We ran PET-OMat-S (machine-learned potential) on the (010) surface plane of Hg$_{3}$SSe$_{2}$ (space group Cc, monoclinic) (slab thickness = 12.8 Å) and found that its surface energy γ is 0.14 J m-2. We ran LDA on the (110) surface plane of V$_{4}$MoIr$_{5}$ (space group P4/mmm, tetragonal) (slab thickness = 3.9 Å) (remark: doubtful) and found that its density of states within about 0.2 eV of the Fermi energy is 1.165 states/eV per atom.